DFT results

Compound  Space group  Case  Theory  Remark  E$_{vac}$ − E$_{CBM}$ [eV]  measured
monoclinic NbYO$_4$  P2/c, #13  (001) face, 7.9 Å thin film  DFT-PBE  -  3.40  -
monoclinic Al$_3$GaAs$_4$  Cm, #8  (010) face, 6.0 Å thin film  DFT-r2SCAN  -  4.45  -
α-SnO  -  2D form, 3 ML  DFT (LDA)  -  4.04  SnO (P4/nmm): electron affinity 3.8 eV (printed film about 4 nm thick, UPS)
wurtzite InAs  P63mc  (10-10) surface, 15.1 Å film  DFT-PBE  -  4.50  InAs (cubic, F-43m): electron affinity 4.9 eV
monoclinic Si$_5$C$_3$Ge$_2$  C2, #5  (100) face, 7.6 Å thin film  DFT-r2SCAN  -  4.34  -
rhombohedral ZnSiCS  R3m, #160  (11$\bar{2}$0) face, 8.2 Å thin film  DFT-PBEsol  -  4.11  -
monoclinic HfO$_2$  -  (010) face, 10.3 Å thin film  DFT-PBEsol  -  1.78  HfO2 (phase not stated): electron affinity 2.7 eV
tetragonal SnSiO$_4$  I$\bar{4}$, #82  (100) face, 10.5 Å thin film  DFT-PBEsol  -  5.38  -
rhombohedral BiSnSbTe$_4$  R3m, #160  2D form, 1-layer slab  DFT-HSE06  doubtful  4.21  -
Cs2SnI6  Fm-3m  (111) surface, 13.9 Å film  DFT-PBEsol  -  5.30  -
rhombohedral MoS$_2$  -  2D form, 5 ML  DFT (LDA)  doubtful  4.44  MoS2 (P63/mmc): electron affinity 4 eV
CuPt-ordered AlInP$_2$  R3m, #160  (11$\bar{2}$0) face, 8.1 Å thin film  r2SCAN+SOC  -  3.99  -
tetragonal Bi$_2$OS$_2$  P4/nmm, #129  2D form, 2 ML  DFT-r2SCAN  doubtful: the k-points may have missed a band edge, or a crossing of bands  4.25  -
zinc blende SnC  F$\bar{4}$3m, #216  (110) face, hydrogen-terminated film, 8.9 Å thick  HSE06+D3(BJ)  -  2.45  -
monoclinic TaYO$_4$  P2$_1$, #4  (001) face, 16.1 Å thin film  DFT-r2SCAN  -  0.72  -
θ-Al$_2$O$_3$  C2/m, #12  (100) face, 17.2 Å thin film  DFT-PBE  -  2.57  Al2O3 (phase not stated): electron affinity 1 eV